Simulation summary

With RPBE//rev-vdW-DF2, we obtain for AlHI2* → AlHI* + I* on Al/Cu-terminated θ-CuAl2(101) (remark: this method puts whole depositions too far uphill) a reaction energy (each species adsorbed separately) of -0.27 eV.

Calculations on SiF3CH3* → SiF2CH3* + F* on Si-terminated ZrSi2(021) (c < a < b) with harmonic transition-state theory on RPBE//rev-vdW-DF2 (remark: DFT didn't follow the whole path; the reactant is unbound in this method, so this means little) yield a log10 of the forward rate constant in s⁻¹ (200 °C) of 3.3, a log10 of the forward rate constant in s⁻¹ (300 °C) of 4.8 and a log10 of the forward rate constant in s⁻¹ (400 °C) of 5.8.

Calculations on a zero-bias junction of FE Hf0.5Zr0.5O2(001) (Pca2_1) with Ti-terminated TiN(111) on both sides (8 cation planes thick, ordered alloy, rock-salt TiN strained to fit the film, abrupt single-domain model, polarization counted from cubic fluorite, with Nb in place of the metal of the electrode's first plane at its top interface, at the bottom electrode) with spin-polarized r2SCAN+rVV10 on geometries relaxed without spin (remark: the same calculation in r2SCAN+rVV10 missed its lab check; includes any change in the interface's bonding) yield a change in the electron barrier on polarization switching (pointing away from the electrode minus toward it) of 0.61 eV.

With r²SCAN, we obtain for an O atom (bonded to 1 Ga and 2 Zn; 3.41 Å from the defect) at interstitial H (charge +1; as a hydroxyl; nearest metals Zn at 2.4 Å, Zn at 2.4 Å, Zn at 2.7 Å, In at 2.8 Å and Ga at 2.9 Å) in underdense amorphous InGaZnO4 of density 5.24 g/cm³ (remark: not checked against measurements; a learned potential made the glass; includes a lasting rearrangement of the glass; without the cell's charged background, about 0.2 eV higher per unit of positive charge; with the core hole its sign may differ) an initial-state O 1s binding-energy shift (relative to its element's mean in the defect-free film) of -0.64 eV and an initial-state O 1s binding-energy shift (relative to the same atom without the defect) of -0.28 eV.

With r²SCAN, we obtain for the (Ge)(O)(Si)Si dangling-bond center, with the DB on the central Si, near the SiO2/Si0.5Ge0.5(001) interface (Si0.5Ge0.5 coherently strained to Si) (0.7 Å into the Si0.5Ge0.5 from interface 2, total charge -1, reaction: Si-H + H in a bond of the channel → bare Si + H2) (remark: one path at one site in one model; the bonds that change differ from those named; the products have a lower arrangement; only H's modes are counted, with one too many at the saddle; the same calculation in HSE06 missed its lab check) a zero-point correction to the forward barrier (with hydrogen) of -0.086 eV, a zero-point correction to the forward barrier (with deuterium) of -0.061 eV, a zero-point correction to the reverse barrier (with hydrogen) of -0.063 eV, a zero-point correction to the reverse barrier (with deuterium) of -0.045 eV, a zero-point correction to the reaction energy (with hydrogen) of -0.022 eV and a zero-point correction to the reaction energy (with deuterium) of -0.016 eV.

With LAK on r2SCAN geometries, we obtain for a Ga atom (bonded to 4 O at 1.85 to 1.87 Å) in glassy Ga2O3 (non-defective cell, melt-quench realization 6) (remark: such values missed their lab check; a learned potential made the glass; the sign means little, as η is near 1) a quadrupole coupling C_Q of ⁷¹Ga of 18.2 MHz.

Calculations on a Zn atom (bonded to 3 O; to 4 O without the defect; 3.25 Å from the defect) at interstitial H (charge -1; as a hydroxyl; nearest metals In at 2.2 Å, In at 2.5 Å, Zn at 2.5 Å, In at 2.9 Å and Zn at 3.2 Å) in amorphous In-Zn-O with In:Zn = 2:1 with LAK on r2SCAN geometries (remark: such values missed their lab check; a learned potential made the glass; it may ionize in a larger cell; metals trap two of the electrons, and in HSE06 such forms are almost never as stable as charge +1) yield a quadrupole coupling C_Q of ⁶⁷Zn of 49.9 MHz.

With PBEsol on HSE06 geometries, we obtain for Si on Hf's site next to interstitial Cu in monoclinic HfO2 (P21/c) (charge +2, spin 1/2, about C1 symmetry, nucleus: Hf with 7 O at 2.08 to 2.21 Å and 1 Cu at 2.74 Å, 2.74 Å from the atom with the most spin) (remark: hardly checked against measurements for such a metal; the isotropic part lacks core polarization) an isotropic ¹⁷⁷Hf hyperfine coupling a of -4.21 MHz and an axial ¹⁷⁷Hf hyperfine coupling b (A∥ = a + 2b) of -0.16 MHz.